First-principles data

With GGA-PBE, we obtain for a (112̄0) surface slab of ordered Sc₀.₅In₀.₅N (about 8 Å thick ({110} on the underlying cubic axes), with Sb for the outermost N) a work function of 4.1 eV.

With GGA-PBEsol, we obtain for Al₂NbTi₃C₂(112̄0) (space group P3m1, #156) (7.7 Å film) a work function of 3.0 eV.

With GGA-PBEsol, we obtain for PdTiSi₂(010) (space group P2₁/m, #11) (5.3 Å film) a work function of 4.4 eV.

With GGA-PBEsol, we obtain for NbZrCN(112̄0) (space group R3m, #160) (6.4 Å film) a work function of 3.5 eV.